Simulation summary

Calculations on the Sn-Be pair (Sn(Ga)–Be(Ga)) in gallium(III) nitride (charge state 0) with r2SCAN meta-GGA yield a Bader charge of Ga (one atom 3.9 Å from the defect's centre) of 1.60 e, a Bader charge of Ga (mean over 2 atoms 4.1 Å from the defect's centre) of 1.61 e, a Bader charge of Ga (mean over 2 atoms 4.5 Å from the defect's centre) of 1.61 e, a Bader charge of N (one atom 4.6 Å from the defect's centre) of -1.61 e and a Bader charge of Ga (one atom 4.7 Å from the defect's centre) of 1.61 e.

With r2SCAN meta-GGA, we obtain for Ta at the Ga position in gallium(III) arsenide (charge +2, atom: Ga with 4 As at 2.44 to 2.53 Å, 4.1 Å from the defect) a Bader charge of Ga (ground state) of 0.67 e and a change in the Bader charge of Ga (from the perfect crystal) of 0.00 e.